Within mBEEF, the (100) CoGeIrTi surface [I-4m2, no. 119] (9.6 Å thick film) (remark: doubtful: it includes the strain energy of another functional's geometry) is found to have a surface energy of 2.42 J/m².

Neutral interstitial oxygen (O_i) in BiO6PtRa [P312, no. 149] (27-atom supercell) was studied in hybrid DFT (HSE06), where its N(E) within ~0.4 eV of EF equals 0.441 states/eV per atom.